DFT results

According to r2SCAN on r2SCAN+rVV10 geometries, an unsupported 6-cation-layer Hf0.5Zr0.5O2 (001) slab cleaved from the tetragonal P42/nmc phase (indices defined for lattice constants 3.6, 3.6, 5.2 Å, hafnium and zirconium occupying alternate planes, double-sided adsorption with 2 HCl per side in a 26 Å² cell) (remark: not checked against measurements; the bare film is only metastable) has a ΔE_ads per HCl vs. the bare slab (exothermic if negative) of -1.264 eV.
At the one-shot HSE06 on r2SCAN+rVV10 orbitals and geometries level, a polar o-phase (Pca21) ZrO2 (100) film with 6 layers of metal ions and vacuum on both sides (polar axis [001], H2O-covered surfaces (4 H2O/26 Å² each)) (remark: the same calculation in r2SCAN+rVV10 missed its lab check; the bare film is only metastable) shows a ΔE_ads per H2O vs. the bare slab (exothermic if negative) of -0.820 eV.
At the r2SCAN on r2SCAN+rVV10 geometries level, a polar o-phase (Pca21) HfO2 (011) film with 8 layers of metal ions and vacuum on both sides (polar axis [001], H2O-covered surfaces (1 H2O/37 Å² each)) (remark: the same calculation in r2SCAN+rVV10 missed its lab check; includes the effect of the field from its faces' net charge; the bare film is only metastable; it may have no barrier to the lower form; only metastable) shows a ΔE_ads per H2O vs. the bare slab (exothermic if negative) of -1.999 eV.